DFT-r2SCAN run on PtZr6Sb2 (#189), +1.2% biaxial strain in the (11-20) plane finished: average volume per atom = 22.3 Å³/atom
AM05 run on Zr2Sc8CdMg (#139), +1.6% biaxial strain in the (110) plane finished: density of electronic states g(E) within roughly 0.4 eV on either side of the Fermi level = 1.492 states/eV per atom
DFT-r2SCAN run on Rh2Cr (#194), +2% biaxial strain in the (11-20) plane finished: ε⊥ (normal to the (11-20) plane) = -0.990 %
TPSS run on ScAl5N6 (P3m1) finished: electron effective mass m* = 1.02 m₀